compound	case	functional	remark	electron affinity [eV]
CaTe (calcium telluride)	thin (110)-oriented layer, around 9 Å in thickness	r2SCAN	-	2.66
GaSe (gallium(II) selenide)	neutral Ga on the Se site in a sheet, 36 atoms per supercell	HSE06	doubtful	4.78